First-principles data

We ran r2SCAN+SOC on Ru substituting for In in rock-salt InSe in Fm-3m (1 in 16) (remark: doubtful) and found that its substitution energy E_sub is 0.86 eV.
When the (010) surface of YSc5S6 in C2/m (11.0 Å slab) is calculated with DFT-r2SCAN (remark: doubtful), the DOS within ~0.2 eV of E_F is 0.424 states/eV per atom.
When the (11-20) surface of Ba4SSe3 in R-3m (4.6 Å slab) is calculated with HISS (remark: doubtful: it includes the strain energy of another functional's geometry), the E_surf is 0.55 J/m².
When a Zr_Y center (next to 2 Al and 6 Zn) in Y4Zn3Al in Pmmm (1 of 16 replaced) is calculated with DFT-r2SCAN, the substitution energy E_sub is 0.46 eV.
When a V_Zn^0 center in CaLa2Zn in P4/mmm (periodic cell with 32 atoms) is calculated with HSE03, the DOS within ~0.4 eV of E_F is 0.949 states/eV per atom.
When the (010) surface of Ca3PdCu in P21/m (4.2 Å film) is calculated with DFT-r2SCAN, the computed energy gap is 0.00 eV.
We ran r2SCAN+rVV10 on a P_N center (site 6 of 6) in Sc2In3GaN6 in Cm (1 of 24 replaced) and found that its substitution energy E_sub is 3.21 eV.
When the (100) surface of NbWMo3 in I4mm (6.3 Å film) is calculated with DFT-PBEsol (remark: doubtful: the cells may differ in a second way, such as a distortion that only some of them made, so their differences needn't come from the stated change), the E_surf is 3.66 J/m².
We ran PBEsol+D3(BJ) on an Al_Na^0 center in Na2H4AlO4Cl in P4/nmm (vs. pure elements, 48 atoms/cell) (remark: doubtful: it includes the strain energy of another functional's geometry) and found that its formation energy E_f is 4.39 eV.
When a Na_Ta center in CuAl2-type Ta2Ni (1 of 16 replaced) is calculated with DFT-r2SCAN, the unit cell dimension a is 6.183 Å, the cell length c is 4.868 Å, the ⟨d_NN⟩ (dopant site, 15-fold coordination) is 3.009 Å and the relative variation of the volume per atom is 0.319 %.
When a Cd_Sn center in zeta-Cu10Sn3 in P6_3/m (1 of 6 replaced) is calculated with SOGGA (remark: doubtful: it includes the strain energy of another functional's geometry), the substitution energy E_sub is 0.22 eV.
When an Al_Sc^0 center in ScCoAl5 in P4/mmm (periodic cell with 28 atoms) is calculated with rMS-RPBEl, the DOS within ~0.4 eV of E_F is 0.394 states/eV per atom.